crystal, space group, method, remark, D_calc [g/cc], observed
Ti₄CoIn₃, P4/mmm, DFT (r2SCAN), -, 7.01, -
LaVOTe₂, C2/m, DFT (r2SCAN), -, 6.64, -
CaCoN₃, Pmma, DFT (r2SCAN), -, 3.37, -
BaYCuTeS₂, Cmcm, r²SCAN+rVV10, elastically unstable, 4.95, -
TiNi₁₄Ga, P4/mmm, DFT (r2SCAN), -, 8.94, -
In6SnBi2, C2/m, r²SCAN+rVV10, -, 8.00, -
Ti₂NbNi, P4/mmm, DFT (r2SCAN), elastically unstable, 6.70, -
SrCaCuS₃, Cmcm, DFT (r2SCAN), -, 3.51, -
CrPt5Sb, P4/mmm, DFT (r2SCAN), -, 16.3, -
Ag₄Si, P4̄2₁c, DFT (r2SCAN), -, 8.69, -
Ag₅(PO₄)F₂, Amm2, DFT (r2SCAN), elastically unstable, 6.71, -
Bi2MnTiO6, Pm, r²SCAN+U, -, 7.08, -
Ba₂Pd₄Sn₃Sb, P4̄m2, DFT (r2SCAN), -, 7.94, -
Ca₂Cu₃O₅, Immm, DFT (r2SCAN), -, 5.20, -
RbRhF₅, Imma, DFT (r2SCAN), -, 3.90, -
Ag₅CoF₈, I4̄, r²SCAN+U, -, 6.82, -
SnSe, Fmm2, r²SCAN+rVV10, -, 5.71, "SnSe (orthorhombic distorted rock salt, Pnma): density 6.18 g/cm³ (300 K)"
NiPtF₆, Fm3̄m, r²SCAN+U, -, 5.06, "NiPtF6 (LiSbF6 type, R-3): density 6.35 g/cm³ (powder)"
Ba3Yb2O5Cl2, I4/mmm, DFT (r2SCAN), -, 6.39, -
Ba₃IrO₆, Fm3̄m, DFT (r2SCAN), -, 6.82, -
SrV₇O₁₂, C2/m, r²SCAN+U, -, 5.06, -
CePtIn, P6̄2m, DFT (r2SCAN), -, 10.8, -
Ca2AgSn, Fm-3m, DFT (r2SCAN), elastically unstable, 4.81, -
Sb₃AsS₆, Cmc2₁, r²SCAN+rVV10, -, 3.89, -